When CdHg6Se5Te2 (R3m) (on the lattice of MgHg6Se5Te2) is calculated with AM05, the theoretical band gap is 0.0 eV. We ran SevenNet-l3i5 (machine-learned potential) on Cs3PS3 (#160) and found that its Voigt–Reuss–Hill shear modulus is 6.02 GPa, its VRH Young's modulus is 15.87 GPa, its second-order elastic constant C11 is 22.22 GPa, its second-order elastic constant C12 is 7.06 GPa, its second-order elastic constant C13 is 10.55 GPa and its second-order elastic constant C33 is 34.88 GPa. When MoSbAs (#12) is calculated with GGA-PBEsol, the elastic Debye temperature θ_D is 343.3 K. When GaAl2BSb4 (#38) is calculated with GGA-PBEsol, the compression modulus is 60 GPa.